Calculations on Cs3AuSe2 (#167) with r2SCAN+rVV10 yield a ratio of bulk modulus to shear modulus of 3.88, a vl of 2.17 km/s, a S-wave velocity VS of 0.95 km/s, an average sound velocity of 1.07 km/s, a Debye temperature (ΘD) of 91 K and a κL,min of 0.18 W/m·K.
Calculations on Zn4Ta2O9 (#2) with DFT (r2SCAN) yield a ratio of bulk modulus to shear modulus of 2.52, a vl of 5.36 km/s, a S-wave velocity VS of 2.73 km/s, an average sound velocity of 3.06 km/s, a Debye temperature (ΘD) of 402 K and a κL,min of 1.2 W/m·K.